Simulation summary

1. polar orthorhombic (Pca21) HfO2 with Ba on 6.25% of the cation sites and compensating vacancies on 3.12% of the O sites, (111) thin film under +2% biaxial strain, one quasirandom Hf30Ba2O62 supercell: r2SCAN+rVV10 mean Bader charge of Ba 1.54 e, mean Bader charge of Hf 2.72 e, mean Bader charge of O -1.37 e
2. Ba/W co-doped tetragonal Hf0.5Zr0.5O2 (P42/nmc) with 6.25% Ba and 6.25% W on the cation sites, σ = 0, single SQS configuration, Hf14Zr14Ba2W2O64: r2SCAN+rVV10 (remark: the tetragonal cell is distorted, and is tetragonal only on average) mean Bader charge of Ba 1.55 e, mean Bader charge of Hf 2.73 e, mean Bader charge of Zr 2.69 e, mean Bader charge of W 3.09 e, mean Bader charge of O -1.33 e